- AgInGa4Te8 (C2): r2SCAN+rVV10 upper limit of the phonon spectrum 232 1/cm, ω$_{LO}$,max at Γ 232 1/cm, phonon band center 120 1/cm, Debye temperature from the mean lattice vibrational frequency 231 K, largest gap in the vibrational density of states (VDOS) 18 1/cm, vibrational energy at 0 K 22.4 meV atom⁻¹
- Ba$_2$Se$_3$Y (C2/m): r2SCAN+rVV10 upper limit of the phonon spectrum 175 1/cm, phonon band center 116 1/cm, Debye temperature from the mean lattice vibrational frequency 222 K, largest gap in the vibrational density of states (VDOS) 0 1/cm, vibrational energy at 0 K 21.5 meV atom⁻¹, c$_V$(298 K) 0.242 J g⁻¹ K⁻¹